Formula & Method & Al-I distance in the transition state (breaking bond) [Å] & Magnitude of the transition state's imaginary frequency (rigid slab) [cm-1] & Zero-point correction to the forward barrier [eV] \\
\hline
Al(CH2CHCH2)I(ads) → Al(CH2CHCH2)(ads) + I(ads) on Al-terminated NiAl(100) & rev-vdW-DF2 & 4.43 & 10 & -0.01 \\